Simulation summary

Formula; Symmetry; System; Method; Intragrain lattice thermal conductivity along a for a grain size of 100 nm [W/mK]; Phonon thermal conductivity in the b direction inside one 100 nm grain [W/mK]; c-axis lattice thermal conductivity of a single 100 nm grain [W/mK]
trigonal Pd₃V₂S₈; No. 164; at 300 K; r²SCAN+rVV10; 1.9; 1.9; 1.2